DFT results

When Ga5PAsSb3 [R3m] (on the lattice of Al5PAsSb3) is calculated with PBEsol, the lowest optical phonon at the zone centre (negative if imaginary) is 34.93 cm⁻¹.